Calculated properties

When reacted SiCl2 (split into ClSi (on Al and Ru) and Cl (on Al and Ru)) on pristine RuAl(110) (coverage = 1.00/nm2) is calculated with r²SCAN on r²SCAN+rVV10 geometries (remark: other products may be lower), the work function with the adsorbate is 5.02 eV.
We ran r²SCAN on r²SCAN+rVV10 geometries on one He atom in amorphous SiO2 (OH/Si = 1/6, modeled as Si36O75H6) (passing through a ring of 9 Si and 9 O at one periodic cell's bottleneck, centred 2.05 Å from the nearest atom of the undisturbed structure, closest contact 2.33 Å between He of the gas and O of the glass) (remark: not checked against measurements; the glass is a bond-switching model) and found that its barrier to permeation (highest point of the easiest path through the glass, relative to the free gas) is 0.32 eV and its barrier to diffusion (highest point of the easiest path through the glass, relative to the lowest site) is 0.32 eV.
We ran transition-state theory with Eckart tunneling on r²SCAN-D4//ωB97X-D3(BJ) on the gas-phase reaction MoO2Br2 + Si(NH2)(OSiH3)3 → MoO2(NH2)Br + SiBr(OSiH3)3 (second reactant: a molecular model of an amino group on oxide; surface modeled: silicon oxynitride) (remark: not checked against measurements; another of the model's groups binds in the highest saddle, which may lie too low) and found that its log10 of the rate constant in cm³ molecule⁻¹ s⁻¹ (100 °C, high-pressure limit) is -24.2, its log10 of the rate constant in cm³ molecule⁻¹ s⁻¹ (200 °C, high-pressure limit) is -23.0, its log10 of the rate constant in cm³ molecule⁻¹ s⁻¹ (300 °C, high-pressure limit) is -22.2 and its log10 of the rate constant in cm³ molecule⁻¹ s⁻¹ (400 °C, high-pressure limit) is -21.6.
When an O atom (bonded to 2 Ga and 1 Zn; 3.18 Å from the defect) at an O vacancy holding one H (charge +1; as H on metal; the missing O was bonded to 3 Ga; nearest metals Ga at 1.7 Å, Ga at 2.0 Å, Ga at 2.7 Å, Zn at 3.2 Å and Zn at 3.2 Å) in amorphous GaZnO_x (Ga/Zn = 1/1) is calculated with DFT (r2SCAN) (remark: such values missed their lab check; a learned potential made the glass), the quadrupole coupling C_Q of ¹⁷O is 4.74 MHz and the field-gradient asymmetry η is 0.68.
When a native gallium interstitial in wurtzite GaN (charge +2, spin 1/2, about C3v symmetry, nucleus: N with 4 Ga at 1.94 to 1.95 Å, 4.91 Å from the atom with the most spin, mean of 3 alike) is calculated with r²SCAN on HSE06 geometries (remark: in a test radical the isotropic part was over 25% off the all-electron value), the isotropic ¹⁴N hyperfine coupling a is 4.64 MHz and the axial ¹⁴N hyperfine coupling b (A∥ = a + 2b) is 0.45 MHz.
We ran harmonic transition-state theory on optB88-vdW//rev-vdW-DF2 on CH3C* dissociation into CH3* and C* on the Al-terminated Al3Ti(110) surface (remark: the same calculation in rev-vdW-DF2 missed its lab check on barriers) and found that its log10 of the forward rate constant in s⁻¹ (200 °C) is -5.2, its log10 of the forward rate constant in s⁻¹ (300 °C) is -2.0 and its log10 of the forward rate constant in s⁻¹ (400 °C) is 0.2.
We ran r²SCAN+rVV10 on tBuNH2 adsorbed on fluorinated α-Al2O3(0001), with 15.3 bridging F per nm² (molecular adsorption, coverage 0.73 nm⁻²) and found that its deformation energy of the surface is 0.06 eV, its deformation energy of the adsorbate is 0.00 eV, its interaction energy of the deformed adsorbate and surface is -0.44 eV and its nonlocal dispersion term of the adsorption energy is -0.25 eV.
We ran DFT (PBEsol) on Pca2₁ HfO2 with Ce on 12.5% of cation sites, the dopants filling neighbouring cation planes one after another along b (fully relaxed Hf28Ce4O64 supercell) (remark: not checked against measurements) and found that its calculated band gap (counting any defect levels) is 2.1 eV.